Computed values

Calculations on the Σ21 (4-21)[11-2] symmetric tilt grain boundary in fcc Rh with r²SCAN yield a minimum Rh–Rh separation of 2.42 Å.